Calculated properties

When RbK2H2F [I4/mmm, no. 139] is calculated with MS1, the formation energy is -1.09 eV per atom.

We ran DFT-PBEsol on Ag2Cu3Al3 [R32, no. 155] and found that its formation energy is -0.07 eV per atom.

We ran DFT-r2SCAN on Cs3RbHFBr2 [Pm, no. 6] and found that its formation energy is -1.79 eV per atom.

When Ca4Pd4ZnAg [C2/m, no. 12] is calculated with DFT (LDA) (remark: doubtful: it includes the strain energy of another functional's geometry), the formation energy is -0.64 eV per atom.

We ran DFT-PBEsol on Ag2CdSiSe4 [Pmn2_1, no. 31] and found that its formation energy is -0.33 eV per atom.

We ran DFT-PBEsol on Zr3MoW2Si3 [Amm2, no. 38] and found that its formation energy is -0.62 eV per atom.

When Ni3Zn3Al [R-3m, no. 166] is calculated with PET-OMat-S (machine-learned potential), the formation energy is -0.28 eV per atom.

When PtZnSi [P4/nmm, no. 129] is calculated with optB86b-vdW, the formation energy is -0.42 eV per atom.

When SrAl4 [I4/mmm, no. 139] is calculated with DFT-PBEsol, the formation energy is -0.22 eV per atom.

When Mg2PdAg [Fm-3m, no. 225] is calculated with DFT-r2SCAN, the formation energy is -0.46 eV per atom.

When CaCo2SiSb [I4mm, no. 107] is calculated with r2SCAN+rVV10, the formation energy is -0.42 eV per atom.

When CsZn2GaSe4 [I222, no. 23] is calculated with r2SCAN+D3(BJ)-ATM, the formation energy is -0.79 eV per atom.

When ordered NaTa0.5Nb0.5O3 [Imm2, no. 44] is calculated with SOGGA (remark: doubtful: it includes the strain energy of another functional's geometry), the formation energy is -2.58 eV per atom.

When Na2CdSnSeS3 [P1, no. 1] is calculated with DFT-PBEsol, the formation energy is -0.77 eV per atom.

We ran BEEF-vdW on Mg6Cu2AuBi3 [Immm] and found that its formation energy is -0.07 eV per atom.

We ran DFT-PBEsol on InGa3PBi3 [P3m1, no. 156] and found that its formation energy is 0.08 eV per atom.

When IrCuAl2 [Fm-3m, no. 225] is calculated with DFT-r2SCAN, the formation energy is -0.64 eV per atom.

When AgCu2I4 [I-4, no. 82] is calculated with MS2 (remark: doubtful: it includes the strain energy of another functional's geometry), the formation energy is -0.22 eV per atom.

When ordered In0.5GaAl0.5NAs [Pm, no. 6] is calculated with RPA@r2SCAN, the formation energy is -0.24 eV per atom.

We ran DFT-r2SCAN on KIrS2 [P6_3/mmc, no. 194] and found that its formation energy is -0.87 eV per atom.

We ran DFT (LDA) on Au2AgPdIn2 [C2, no. 5] (remark: doubtful: it includes the strain energy of another functional's geometry) and found that its formation energy is -0.20 eV per atom.

We ran mBEEF on Hf2SnSb3 [P-4m2] and found that its formation energy is -0.40 eV per atom.

We ran mBEEF on Y2AgCu3 [P4mm, no. 99] (remark: doubtful: it includes the strain energy of another functional's geometry) and found that its formation energy is -0.24 eV per atom.

When Rb4AuHCl2 [P2/m] is calculated with MACE-MPA-0 (machine-learned potential), the formation energy is -1.12 eV per atom.

We ran MS-B86bl on Ti2ZnPb [P4/mmm, no. 123] and found that its formation energy is -0.15 eV per atom.

When InGa3As4 [R3m] is calculated with DFT (LDA), the formation energy is -0.28 eV per atom.

When VMoF6 [R-3, no. 148] is calculated with OFR2 (remark: doubtful: it includes the strain energy of another functional's geometry), the formation energy is -2.59 eV per atom.

We ran rVV10 on RaAlInBr6 [R3, no. 146] and found that its formation energy is -1.51 eV per atom.

We ran r2SCAN+SOC on CdHg2STe2 [P3m1, no. 156] (remark: doubtful: it includes the strain energy of another functional's geometry) and found that its formation energy is -0.36 eV per atom.

We ran DFT-r2SCAN on KBrCl2 [R-3m, no. 166] and found that its formation energy is -1.20 eV per atom.

When Bi3SbP4S4 [P1, no. 1] is calculated with r2SCAN+D3(BJ), the formation energy is -0.12 eV per atom.

We ran MACE-MPA-0 (machine-learned potential) on PbMgSnS3 [P3m1, no. 156] and found that its formation energy is -0.73 eV per atom.